Calculated properties

| Formula | Space group | Method | Remark | Enthalpy of mixing ΔH_mix from the Cmmm end members Sc2Zn2Sn and Sc2Zn2Si [meV per atom] |
|---|---|---|---|---|
| Sc6Zn6Sn2Si | C2/m | vdW-DF2 | doubtful: it includes the strain energy of another functional's geometry | 10.59 |